GGA-PBEsol run on CaIrFeP2 (I-4m2) finished: density = 7.875 g/cm³, mean distance to the nearest neighbour = 2.439 Å, lattice constant a = 3.905 Å, lattice constant c = 9.683 Å, mean distance from the Ir site to its 4 nearest neighbours = 2.294 Å
r²SCAN run on Y4CuAuZn2 (Pmm2) finished: density = 6.955 g/cm³, mean distance to the nearest neighbour = 3.038 Å, lattice constant a = 3.561 Å, lattice constant b = 5.003 Å, lattice constant c = 10.01 Å, mean distance from the Cu site to its 14 nearest neighbours = 3.266 Å
GGA-PBEsol run on HgSnF6 (R-3) finished: density = 5.808 g/cm³, mean distance to the nearest neighbour = 2.022 Å, lattice constant a = 5.334 Å, lattice constant c = 15.09 Å, mean distance from the Sn site to its 6 nearest neighbours = 1.982 Å
GGA-PBEsol run on Fe3Pd (P2/m) finished: density = 9.140 g/cm³, mean distance to the nearest neighbour = 2.472 Å, lattice constant a = 2.551 Å, lattice constant b = 4.051 Å, lattice constant c = 4.915 Å, β of the conventional cell = 101.5 °
GGA-PBEsol run on NaAg3HfTe4 (P-43m) finished: density = 6.115 g/cm³, mean distance to the nearest neighbour = 2.768 Å, lattice constant a = 6.551 Å, mean distance from the Te site to its 5 nearest neighbours = 2.813 Å
GGA-PBEsol run on KScIn2Br6 (R3), under 6 GPa finished: density = 4.983 g/cm³, mean distance to the nearest neighbour = 2.696 Å, shortest distance from Sc to its first shell of neighbours = 2.552 Å, longest distance from Sc to its first shell of neighbours = 2.572 Å, change in volume = -23.49 %
rev-vdW-DF2 run on H2Hg2O3 (P-3m1) finished: density = 8.777 g/cm³, mean distance to the nearest neighbour = 1.594 Å, lattice constant a = 3.597 Å, lattice constant c = 7.620 Å, mean distance from the Hg site to its 6 nearest neighbours = 2.425 Å
GGA-PBEsol run on CdZn2O3 (P3m1) finished: density = 6.115 g/cm³, mean distance to the nearest neighbour = 2.011 Å, lattice constant a = 3.309 Å, lattice constant c = 16.68 Å, mean distance from the O site to its 4 nearest neighbours = 2.052 Å